First-principles data

Q: What does harmonic transition-state theory on RPBE//rev-vdW-DF2 give for BOC(CH$_{3}$)(CHC(CH$_{3}$)(O))* → acac* + B* on the Mo(321) surface (acac: acetylacetonate)?
A: The log10 k$_{f}$(200 °C) in s⁻¹ is 8.1, the log10 k$_{f}$(300 °C) in s⁻¹ is 9.0, the log10 k$_{f}$(400 °C) in s⁻¹ is 9.6 and the log10(k$_{rev}$/s⁻¹) at 300 °C, per site at unit coverages is 7.6.

Task: estimate the harmonic transition-state theory on RPBE//rev-vdW-DF2 result for ZnCl_ads + H_ads → Zn_ads + HCl_ads on the (0001) surface of cobalt (remark: probably too high; only an estimate, as no saddle converged).
Answer: lg(k$_{f}$/s⁻¹) at 200 °C, site-normalised, unit coverages -4.3, lg(k$_{f}$/s⁻¹) at 300 °C, site-normalised, unit coverages -0.9, lg(k$_{f}$/s⁻¹) at 400 °C, site-normalised, unit coverages 1.6 and log10(k$_{rev}$/s⁻¹) at 300 °C, per site at unit coverages 13.1

Q: What does harmonic transition-state theory on optB88-vdW//rev-vdW-DF2 give for the reaction Ti(NH2)(Cp)* + H* → Ti(NH2)* + CpH* on N/Ti-terminated TiN(100) (remark: the same calculation in rev-vdW-DF2 missed its lab check on barriers; a lower minimum lies just before the saddle; only an estimate, as no saddle converged)?
A: The lg(k$_{f}$/s⁻¹) at 200 °C, site-normalised, unit coverages is -12.3, the lg(k$_{f}$/s⁻¹) at 300 °C, site-normalised, unit coverages is -7.8 and the lg(k$_{f}$/s⁻¹) at 400 °C, site-normalised, unit coverages is -4.7.

Q: What does harmonic transition-state theory on rev-vdW-DF2 give for the reaction RuCl2(CO)3* + Si* → RuCl(CO)3* + SiCl* on Ru/Si-terminated CsCl-type RuSi(110) (remark: this method missed its lab check on barriers)?
A: The lg(k$_{f}$/s⁻¹) at 200 °C, site-normalised, unit coverages is 8.5, the lg(k$_{f}$/s⁻¹) at 300 °C, site-normalised, unit coverages is 9.2, the lg(k$_{f}$/s⁻¹) at 400 °C, site-normalised, unit coverages is 9.7 and the log10(k$_{rev}$/s⁻¹) at 300 °C, per site at unit coverages is 1.8.

Task: estimate the harmonic transition-state theory on rev-vdW-DF2 result for hydrogen transfer from adsorbed BHN(C(CH$_{3}$)(NCH$_{3}$))(CH$_{3}$) to the Ir(111) surface leaving adsorbed BN(C(CH$_{3}$)(NCH$_{3}$))(CH$_{3}$) (remark: this method missed its lab check on barriers).
Answer: log10 k$_{f}$(200 °C) in s⁻¹ 13.0, log10 k$_{f}$(300 °C) in s⁻¹ 13.1, log10 k$_{f}$(400 °C) in s⁻¹ 13.1 and log10(k$_{rev}$/s⁻¹) at 300 °C, per site at unit coverages 6.7

Task: estimate the harmonic transition-state theory on r2SCAN+rVV10//rev-vdW-DF2 result for Al(CH$_{3}$)$_{3}$* → Al(CH$_{3}$)$_{2}$* + CH$_{3}$* on Al/Sc-terminated Al$_{3}$Sc(111) (remark: the same calculation in rev-vdW-DF2 missed its lab check on barriers).
Answer: log10 k$_{f}$(200 °C) in s⁻¹ 10.3, log10 k$_{f}$(300 °C) in s⁻¹ 10.6, log10 k$_{f}$(400 °C) in s⁻¹ 10.8, log10(k$_{rev}$/s⁻¹) at 300 °C, per site at unit coverages 7.3 and reactive sticking coefficient at 300 °C (log10) 0.0

Task: estimate the harmonic transition-state theory on optB88-vdW//rev-vdW-DF2 result for Mo(CO)6* dissociation to Mo(CO)5* and CO* on the silicon-terminated hexagonal MoSi2(10-11) surface (remark: the same calculation in rev-vdW-DF2 missed its lab check on barriers).
Answer: log10 k$_{f}$(200 °C) in s⁻¹ 1.6, log10 k$_{f}$(300 °C) in s⁻¹ 3.3, log10 k$_{f}$(400 °C) in s⁻¹ 4.6 and reactive sticking coefficient at 300 °C (log10) -8.7

Q: What does harmonic transition-state theory on r2SCAN+rVV10//rev-vdW-DF2 give for the reaction Ti(CH3CH(CH2)CH3)(CH3)Cl2* + H* → Ti(CH3)Cl2* + CH3CH(CH3)CH3* on Al-terminated γ-TiAl(110) (remark: the same calculation in rev-vdW-DF2 missed its lab check on barriers; a much lower path may exist; the slab's lower magnetic state isn't used)?
A: The lg(k$_{f}$/s⁻¹) at 200 °C, site-normalised, unit coverages is -1.4, the lg(k$_{f}$/s⁻¹) at 300 °C, site-normalised, unit coverages is 1.3 and the lg(k$_{f}$/s⁻¹) at 400 °C, site-normalised, unit coverages is 3.1.

Task: estimate the harmonic transition-state theory on rev-vdW-DF2 result for *RuOF$_{4}$ → *RuOF$_{3}$ + *F over Ru(0001) (remark: this method missed its lab check on barriers).
Answer: log10 k$_{f}$(200 °C) in s⁻¹ 10.8, log10 k$_{f}$(300 °C) in s⁻¹ 11.2, log10 k$_{f}$(400 °C) in s⁻¹ 11.5, log10(k$_{rev}$/s⁻¹) at 300 °C, per site at unit coverages 6.6 and reactive sticking coefficient at 300 °C (log10) 0.0

Q: What does harmonic transition-state theory on r2SCAN+rVV10//rev-vdW-DF2 give for the elementary step *Ni(tmeda)Cl2 + *AlCl3 → *Ni(tmeda)Cl + *AlCl4 on NiAl(110) (Al/Ni-terminated) (tmeda: tetramethylethylenediamine) (remark: the same calculation in rev-vdW-DF2 missed its lab check on barriers; the path may rise further; a lower minimum lies just before the saddle; only an estimate, as no saddle converged; further bonds break past the saddle)?
A: The lg(k$_{f}$/s⁻¹) at 200 °C, site-normalised, unit coverages is 7.0, the lg(k$_{f}$/s⁻¹) at 300 °C, site-normalised, unit coverages is 7.8 and the lg(k$_{f}$/s⁻¹) at 400 °C, site-normalised, unit coverages is 8.4.

Q: What does harmonic transition-state theory on rev-vdW-DF2 give for loss of one F atom from adsorbed SiF$_{3}$ to the surface, forming SiF$_{2}$* and F*, on Si-terminated TiSi$_{2}$ (C54) (111) (remark: this method missed its lab check on barriers)?
A: The log10 k$_{f}$(200 °C) in s⁻¹ is 8.0, the log10 k$_{f}$(300 °C) in s⁻¹ is 8.8, the log10 k$_{f}$(400 °C) in s⁻¹ is 9.3 and the log10(k$_{rev}$/s⁻¹) at 300 °C, per site at unit coverages is 12.5.

Task: estimate the harmonic transition-state theory on optB88-vdW//rev-vdW-DF2 result for CH$_{3}$CHNCH$_{3}$_ad → CH$_{3}$CNCH$_{3}$_ad + H_ad on IrSi (011) (Si-terminated, axes b < a < c) (remark: the same calculation in rev-vdW-DF2 missed its lab check on barriers).
Answer: log10 k$_{f}$(200 °C) in s⁻¹ 8.7, log10 k$_{f}$(300 °C) in s⁻¹ 9.3, log10 k$_{f}$(400 °C) in s⁻¹ 9.7, log10(k$_{rev}$/s⁻¹) at 300 °C, per site at unit coverages 6.6 and reactive sticking coefficient at 300 °C (log10) 0.0